Simulation summary

monoclinic Sn3Si2GeO12 (#3) | DFT-PBEsol (remark: doubtful: it includes the strain energy of another functional's geometry) | excess enthalpy over a mechanical mixture of P2 SnSiO4 and P2 SnGeO4: -26.40 meV per atom
Re3Co (P63/mmc), (10-10) surface, 13.8 Å film | DFT (LDA) | mean nearest-neighbour (NN) spacing: 2.590 Å | film thickness t from the outermost nuclear positions: 12.05 Å | minimum atomic pair distance r_min: 2.523 Å
(110)-oriented CsCl-type CsBr surface, 15.0 Å thick | LDA+SOC | ionisation energy: 5.33 eV [lab value: CsBr (Pm-3m): ionisation energy 7.29 eV (photoelectric threshold)]
(010)-oriented monoclinic Bi2Sb2Se3Te3 surface (#8), 8.4 Å thick | DFT (LDA) | conduction band minimum below the vacuum level: 4.36 eV